Relaxed structures from a DFT study of Si on Zr's site in HfZrO4 (P-1)

They can include metastable forms and reference structures, such as a clean host or a free molecule. Learned potentials proposed many of the starting structures, and made any amorphous part.

A periodic cell (Hf12O48SiZr11, charge +2), relaxed in r2SCAN with forces of up to 0.30 eV/Å left:
72
Lattice="-6.0065 5.1987 -5.2178 -6.0416 -5.2094 -5.2139 -3.3502 0.0228 10.493" pbc="T T T"
O -9.156 -0.301 -7.397
Si -10.296 0.442 -6.413
Hf -7.39 2.75 -6.293
Hf -7.289 -2.52 -6.228
O -9.17 1.666 -5.945
O -10.885 -0.962 -5.514
O -6.278 -3.891 -5.059
O -6.278 1.227 -5.102
O -11.351 1.341 -5.038
O -8.155 -1.601 -4.567
O -8.14 3.497 -4.431
Hf -9.776 -2.777 -4.103
Hf -4.735 -2.707 -4.061
Hf -9.811 2.416 -4.036
Zr -12.052 -0.18 -3.675
Zr -6.871 4.899 -3.673
Zr -6.943 -0.201 -3.646
O -8.616 0.93 -3.34
O -10.472 -1.328 -2.754
O -5.49 3.656 -2.829
O -5.388 -1.412 -2.641
O -5.811 1.247 -2.425
O -10.929 1.394 -2.416
O -5.38 -3.998 -2.334
O -7.702 -0.967 -1.803
O -12.77 -0.917 -1.759
O -2.518 -0.925 -1.785
O -7.654 4.321 -1.799
Zr -9.352 0.22 -1.45
Zr -4.223 0.225 -1.467
Zr -14.506 0.077 -1.435
Hf -6.412 2.853 -1.105
Hf -6.458 -2.368 -0.976
O -8.128 1.732 -0.75
O -3.027 1.789 -0.836
O -8.11 -3.512 -0.663
O -10.035 -1.285 -0.064
O -4.921 -1.217 -0.038
O -10.462 1.295 0.179
O -5.305 1.388 0.175
O -13.125 0.724 0.556
O -7.257 -1.665 0.839
O -7.144 3.506 0.807
O -12.328 -1.835 0.885
Hf -8.868 2.387 1.127
Hf -8.95 -2.807 1.168
Zr -11.245 -0.194 1.544
Zr -6.011 -0.174 1.58
O -7.748 0.885 1.885
O -2.509 1.034 1.877
O -7.72 -4.234 1.959
O -9.802 -1.365 2.642
O -4.423 -1.297 2.566
O -9.531 3.832 2.554
O -10.059 -3.914 2.822
O -10.103 1.344 2.775
O -4.896 1.36 2.786
O -6.801 -0.989 3.477
Zr -8.494 0.226 3.766
Zr -3.303 0.278 3.759
Hf -5.443 -2.326 4.193
Hf -5.559 2.802 4.19
O -7.278 1.696 4.453
O -7.174 -3.581 4.569
O -9.174 3.869 5.13
O -9.066 -1.315 5.222
O -3.981 -1.249 5.17
O -4.435 1.288 5.41
O -6.287 -1.843 6.149
Hf -8.026 2.342 6.366
Zr -5.123 -0.216 6.817
O -6.882 0.804 7.071

A periodic cell (Hf12O48SiZr11, charge +1, atomic moments summing to 0.9 μB), relaxed in r2SCAN with forces of up to 0.19 eV/Å left:
72
Lattice="-6.0065 5.1987 -5.2178 -6.0416 -5.2094 -5.2139 -3.3502 0.0228 10.493" pbc="T T T"
O -9.02 -0.467 -7.231
Si -10.232 0.384 -6.408
Hf -7.329 -2.456 -6.257
Hf -7.36 2.777 -6.297
O -9.16 1.659 -5.963
O -10.885 -0.978 -5.489
O -6.277 1.247 -5.102
O -6.331 -3.871 -5.043
O -11.35 1.337 -5.021
O -8.159 -1.633 -4.521
O -8.124 3.491 -4.427
Hf -9.781 -2.796 -4.097
Hf -9.805 2.407 -4.042
Zr -12.055 -0.183 -3.675
Zr -6.848 4.906 -3.667
Zr -6.923 -0.226 -3.647
O -8.62 0.91 -3.351
O -5.479 3.634 -2.817
O -5.393 -1.465 -2.664
O -10.466 -1.343 -2.744
O -5.815 1.228 -2.428
O -10.939 1.384 -2.423
O -5.327 -4.064 -2.318
O -7.676 -0.947 -1.771
O -2.516 -0.921 -1.784
O -7.636 4.331 -1.781
O -12.722 -0.85 -1.709
Zr -9.355 0.223 -1.455
Zr -4.22 0.211 -1.481
Zr -14.439 0.187 -1.377
Hf -6.416 2.838 -1.097
Hf -6.437 -2.394 -0.984
O -8.146 1.752 -0.769
O -3.045 1.787 -0.841
O -8.125 -3.493 -0.698
O -10.039 -1.273 -0.056
O -4.915 -1.222 -0.051
O -10.483 1.297 0.16
O -5.316 1.376 0.17
O -13.148 0.621 0.803
O -7.13 3.47 0.829
O -12.297 -1.888 0.907
O -7.231 -1.707 0.865
Hf -8.899 2.404 1.125
Hf -8.955 -2.808 1.174
Zr -11.287 -0.189 1.522
Zr -6.023 -0.168 1.575
O -7.78 0.872 1.841
O -7.772 -4.318 1.88
O -2.527 0.994 1.866
O -9.76 -1.351 2.623
O -4.43 -1.315 2.556
O -9.524 3.841 2.569
O -10.065 -3.883 2.831
O -10.122 1.359 2.761
O -4.898 1.362 2.779
O -6.744 -0.839 3.495
Zr -8.509 0.235 3.75
Zr -3.311 0.26 3.759
Hf -5.519 -2.339 4.177
Hf -5.557 2.801 4.187
O -7.371 -3.262 4.332
O -7.309 1.756 4.417
O -9.158 3.912 5.137
O -9.106 -1.272 5.207
O -3.982 -1.25 5.168
O -4.438 1.287 5.401
O -6.268 -1.835 6.149
Hf -8.054 -2.743 6.352
Hf -8.02 2.338 6.36
Zr -5.096 -0.221 6.819
O -6.888 0.786 7.052
